Computed values

We ran PBE on Na₃CuI₄ (space group P4̄3m) and found that its a-axis lattice constant is 6.872 Å, its mass per unit volume is 3.275 g/cc, its ⟨d_NN⟩ is 2.826 Å and its average distance between Na and its 4 nearest neighbours is 3.093 Å.
We ran PBEsol on HfSnO4 (space group Cm) and found that its a-axis lattice constant is 13.02 Å, its length of lattice vector b is 3.971 Å and its c-axis lattice parameter is 6.941 Å.